DFT results

Within HSE06 on r2SCAN+rVV10 geometries, tetragonal (P42/nmc) ZrO₂ co-doped with La on 3.12% and Gd on 3.12% of the cation sites, with compensating vacancies on 1.56% of the O sites (unstressed, disorder represented by a single Zr₃₀LaGdO₆₃ quasirandom cell) (remark: not checked against measurements; 4f levels left out) is found to have a theoretical band gap (counting any defect levels) of 5.62 eV.